Computed values

Hf3ZrC4 (space group R-3m, rhombohedral) was studied in r2SCAN, where its B_0 equals 242 GPa.
PbS (space group P-6m2) was studied in r2SCAN, where its density equals 7.41 g/cm^3, its energy relative to competing phases equals 51 meV per atom and its crystal binding energy relative to isolated atoms equals 3.49 eV per atom. When PbS (Fm-3m) is measured, the cohesive energy is 574.2 kJ/mol (298 K). When PbS (cubic, Fm-3m) is measured, the density is 7500 kg/m³ (299 K).
Within r2SCAN, Cu21Mn3Si3O12(PO4)5 (space group P1) is found to have a modulus of elasticity in tension of 61 GPa.
Within HSE06, Ru2TiGe (space group P4/mmm, tetragonal) is found to have a calculated bandgap of 0.00 eV.
Within r2SCAN, DyLuCu2O4 (space group R-3m, rhombohedral) is found to have a VB1–VB2 splitting at the VBM of 0.02 eV.
Within r2SCAN+rVV10, Sc2Cr3O12 (space group P-1, triclinic) is found to have a density of 2.86 g/cm^3, an energy relative to competing phases of 30 meV per atom and a crystal binding energy relative to isolated atoms of 5.57 eV per atom.
Within HSE06, Ba4HfN4 (space group P-1) is found to have a calculated bandgap of 1.82 eV.
CaPbV2O8 (space group Pnnm, orthorhombic) was studied in r2SCAN+U, where its V/N equals 14.7 Å³/atom.
FeGaCrO4 (space group P4122) was studied in r2SCAN, where its density equals 5.47 g/cm^3, its energy relative to competing phases equals 30 meV per atom and its crystal binding energy relative to isolated atoms equals 5.19 eV per atom.
Within r2SCAN, K4Li3Tl2Ga3F18 (space group Immm, orthorhombic) is found to have a magnetization M of 0.00 Bohr magnetons per atom.
The (011) face of Y12AgNb3O28 (space group P2, monoclinic) was studied in r2SCAN (remark: may be polar), where its E_surf equals 1.14 J/m^2.
SiS2 (space group Fdd2, orthorhombic) was studied in r2SCAN+rVV10, where its smallest principal effective mass of holes equals 4.01 m_0, its hole effective mass in the heaviest direction equals 9.42 m_0, its energy separation between the VBM and the opposite-spin valence band edge equals 0.00 eV and its VB1–VB2 splitting at the VBM equals 0.19 eV.
Sc6Zr2WC8 (space group R-3, rhombohedral) was studied in r2SCAN, where its density equals 5.36 g/cm^3, its energy relative to competing phases equals 58 meV per atom, its crystal binding energy relative to isolated atoms equals 6.78 eV per atom and its density of states at the Fermi level equals 0.15 per eV per atom.
La9GaSe11 (space group C2, monoclinic) was studied in r2SCAN+rVV10, where its V/N equals 26.7 Å³/atom.
Within r2SCAN+U, Sr4Ti5O14 (space group C2/m, monoclinic) is found to have an E_form of -3.42 eV per atom.
Within r2SCAN, against HSE06's band edges, H_i in RbNa2Tl4I7 (space group I4/mmm, tetragonal) is found to have a defect donor level below the conduction band edge of 1.70 eV, an acceptor level above the VBM of 1.37 eV and a trap depth of the deepest defect level, relative to the nearest band edge of 1.37 eV.